{"compound": "GdTaRu4Si3", "space_group": "P4/nmm", "method": "r2SCAN meta-GGA", "largest atomic magnetic moment [μ_B]": 7.07, "spontaneous magnetization [T]": 0.00, "absolute DOS spin polarization at EF [%]": 0.0}
{"compound": "NiZrI6", "space_group": "R3", "method": "r²SCAN+rVV10", "remark": "the magnetic order is undecided", "largest atomic magnetic moment [μ_B]": 1.43, "spontaneous magnetization [T]": 0.08, "FM stabilisation energy against the most favourable competing order [meV per magnetic atom]": 0.0}